harmonic transition-state theory on rev-vdW-DF2 run on the reaction MoOF4* + Al* → MoOF3* + AlF* on Mo(110) (remark: this method missed its lab check on barriers) finished: 200 °C forward rate constant per site at unit coverages, log10(k/s⁻¹) = 10.9, 300 °C forward rate constant per site at unit coverages, log10(k/s⁻¹) = 11.2, 400 °C forward rate constant per site at unit coverages, log10(k/s⁻¹) = 11.5, base-10 logarithm of the per-site reverse rate constant in s⁻¹ at 300 °C and unit coverages = -1.0
harmonic transition-state theory on r2SCAN+rVV10//rev-vdW-DF2 run on elementary step CHC(C)C* + * → CCC* + CH* on Ru(10-15) (remark: the same calculation in rev-vdW-DF2 missed its lab check on barriers) finished: base-10 logarithm of the forward reaction rate constant in s⁻¹ at 200 °C = 7.0, base-10 logarithm of the forward reaction rate constant in s⁻¹ at 300 °C = 8.1, base-10 logarithm of the forward reaction rate constant in s⁻¹ at 400 °C = 8.9, base-10 logarithm of the per-site reverse rate constant in s⁻¹ at 300 °C and unit coverages = -0.8